Relaxed structures from a DFT study of these cases:
- cleavage on the (111) plane of RuAl (Pm-3m)
- the (111) surface of RuAl (Pm-3m)

They can include metastable forms, forms that only their symmetry keeps from distorting, and reference structures, such as a clean host or a free molecule. Many lattices were held, and may come from another functional. Learned potentials proposed many of the starting structures, and made any amorphous part.

A slab (18 Al and 18 Ru atoms), relaxed in r2SCAN with the first 10 atoms held:
36
Lattice="4.2157 0 0 0 7.3018 0 0 0 28" pbc="T T F"
Ru 2.108 1.217 12.273
Ru 0 4.868 12.273
Al 0 0 13.134
Al 2.108 3.651 13.134
Ru 0 2.434 13.994
Ru 2.108 6.085 13.994
Al 2.108 1.217 14.855
Al 0 4.868 14.855
Ru 0 0 15.715
Ru 2.108 3.651 15.715
Al 2.108 6.112 6.457
Ru 0 4.906 7.129
Ru 2.108 1.214 7.2
Al 2.108 3.686 8.009
Al 0 7.276 8.015
Ru 0 2.409 8.711
Ru 2.108 6.105 8.906
Al 2.108 1.234 9.71
Al 0 4.855 9.686
Ru 0 0.002 10.575
Ru 2.108 3.65 10.556
Al 0 2.439 11.359
Al 2.108 6.079 11.428
Al 0 2.429 16.63
Al 2.108 6.091 16.561
Ru 2.108 1.218 17.433
Ru 0 4.866 17.414
Al 0 0.012 18.303
Al 2.108 3.633 18.279
Ru 2.108 6.065 19.083
Ru 0 2.459 19.278
Al 2.108 1.181 19.979
Al 0 4.894 19.974
Ru 2.108 3.653 20.789
Ru 0 7.263 20.86
Al 2.108 6.057 21.532
